First-principles data

1. chalcopyrite magnesium silicon phosphide, substitutional As impurity at the Si site: DD-RSH-CAM (+/0) charge transition level above the VBM 1.89 eV, (+/0) charge transition level below the CBM 0.29 eV
2. CaV2O4 (calcium vanadium oxide) [#14], (0 0 1) slab, top layer Ca, then O: r2SCAN+U computed surface bandgap Eg 0.76 eV